Calculated properties

PuSF in P4/nmm, No. 129
functional: r2SCAN meta-GGA
computed band gap with spin-orbit coupling: 0.00 eV

Sr₂(PO₄)I in P2₁/c, No. 14
functional: r2SCAN meta-GGA
energy of formation: -2.96 eV/atom